{"compound": "C₂H₂(ads) → 2 CH(ads) on Mo(110)", "method": "rev-vdW-DF2", "remark": "not checked against measurements", "reaction energy (each species adsorbed separately) [eV]": -0.02}
{"compound": "surface reaction CH₃C(CH₂)CH₃_ads → CH₃C(CH)CH₃_ads + H_ads on single-crystal Ru(101̄5)", "method": "rev-vdW-DF2", "remark": "not checked against measurements", "reaction energy (each species adsorbed separately) [eV]": -0.08}